First-principles data

- α-cristobalite SiO2(101) with 4.9 single silanols per nm², etch step (*NH)3SiF + H(g) → (*NH)2SiF• + *NH2 (H• breaking the Si-N back bond, from the N side; NH in place of three of the site's O neighbours), 1.63 nm² cell: rev-vdW-DF2//r2SCAN+rVV10 (remark: r2SCAN+rVV10 missed its lab check on barriers; semilocal DFT tends to lower or remove radicals' barriers; the saddle covers only part of the step) reaction barrier with respect to the adsorbed reactant 0.55 eV, apparent activation barrier relative to the separated reactants 0.49 eV, reverse barrier height referenced to an intermediate 0.50 eV, overall energy barrier (largest energy rise from any state to any later state) 0.55 eV